## Ba$_2$FeO$_3$F (P4/nmm), absolute temperature 300 K
r2SCAN+U results
κ$_{ph}$ ∥ a: 5.1 W/(m·K)
κ$_L$,b: 5.1 W/(m·K)
κ$_L$,c: 2.0 W/(m·K)